DFT results

V_N near the Si3N4/Al0.25Ga0.75N interface on the polar faces of Al0.25Ga0.75N, 1.2 Å into the amorphous Si3N4 from interface 1, the metal face, (0001), of Al0.25Ga0.75N against Si3N4, at a site bonded to 1 Ga + 2 Si by HSE06 (remark: one site in one model; the glass itself may hold the carrier; this method missed its lab check; includes rebonding) => vertical level above valence band of Al0.25Ga0.75N (charge 0 to -1) 4.32 eV, relaxation energy after the vertical transition (charge 0 to -1) 1.17 eV, vertical level above valence band of Al0.25Ga0.75N (charge -1 to 0) 1.59 eV, relaxation energy after the vertical transition (charge -1 to 0) 1.56 eV, mass-weighted displacement ΔQ between the charge states (0/-1) 8.5 amu^½ Å